crystal	symmetry	method	vibrational free energy (50 K) [meV/atom]	vibrational free energy (100 K) [meV/atom]	vibrational free energy (200 K) [meV/atom]	vibrational free energy (298 K) [meV/atom]	vibrational free energy (600 K) [meV/atom]	vibrational free energy (1000 K) [meV/atom]
C<sub>4</sub>H<sub>6</sub>Mn<sub>2</sub>O<sub>6</sub>	P2<sub>1</sub>/c, no. 14	r2SCAN+U+rVV10	171	169	163	151	90	-32
Sn<sub>2</sub>GeF<sub>6</sub>	P-1, no. 2	DFT-r2SCAN	37	32	12	-18	-152	-388
MgZn<sub>3</sub>C<sub>4</sub>O<sub>12</sub>	R-3, no. 148	DFT-r2SCAN	106	105	98	86	17	-122
Pd3(AsO4)2	P-1	DFT-r2SCAN	71	69	59	41	-47	-219
MgAs2O6	P63/mcm	DFT-r2SCAN	84	83	77	66	-1	-144
RbBO2	R-3c	DFT-r2SCAN	91	87	73	52	-44	-222
Ni<sub>4</sub>HoP<sub>2</sub>	P4<sub>2</sub>/mnm, no. 136	DFT-r2SCAN	40	37	23	-1	-116	-327
ZnAgAsO<sub>4</sub>	I-4, no. 82	DFT-r2SCAN	62	59	43	20	-87	-285
V<sub>2</sub>MnSe<sub>4</sub>S<sub>2</sub>	R3m, no. 160	r2SCAN+rVV10	36	34	18	-8	-130	-351
ScRbO<sub>2</sub>	R-3m, no. 166	DFT-r2SCAN	53	51	39	20	-80	-269
Ca<sub>4</sub>SrTe<sub>5</sub>	I4/mmm, no. 139	r2SCAN+rVV10	21	15	-11	-48	-207	-477
ScYTeO<sub>6</sub>	P-31c, no. 163	DFT-r2SCAN	71	70	62	47	-33	-194
K<sub>2</sub>C<sub>2</sub>O<sub>4</sub> (potassium ethanedioate)	Pbam, no. 55	DFT-r2SCAN	93	91	78	58	-36	-211
AgPdF6	P-1	DFT-r2SCAN	52	49	36	13	-94	-293
Cs<sub>2</sub>CuCl<sub>4</sub> (caesium tetrachlorocuprate)	Pnma, no. 62	r2SCAN+rVV10	20	12	-19	-61	-234	-523
Cu<sub>4</sub>AgF<sub>7</sub>	Imm2, no. 44	DFT-r2SCAN	41	37	19	-8	-133	-356
AcHICl	R3m, no. 160	r2SCAN+rVV10	56	51	29	-2	-133	-362
TiGeSi	Cmcm, no. 63	DFT-r2SCAN	44	43	31	10	-95	-292
CrBa<sub>3</sub>O<sub>6</sub>	Cmc2<sub>1</sub>, no. 36	DFT-r2SCAN	55	50	33	7	-110	-321
Cu<sub>2</sub>O<sub>3</sub> (copper sesquioxide)	Fdd2, no. 43	DFT-r2SCAN	73	71	64	50	-28	-186
Hf	P63/mmc	DFT-r2SCAN	17	10	-20	-61	-233	-521
AlCrRhO6	P42nm	DFT-r2SCAN	79	79	74	63	-4	-147
Na2BSO4F3	P-1	DFT-r2SCAN	86	84	74	57	-28	-192
Fe<sub>4</sub>Cu<sub>3</sub>TbO<sub>12</sub>	Im-3, no. 204	r2SCAN+U	67	66	58	43	-39	-203